DFT results

- trigonal YSc2N3 (space group P-3m1, #164), +2% uniaxial deformation along [0001], cell otherwise fixed: PBEsol0 calculated band-gap energy 1.56 eV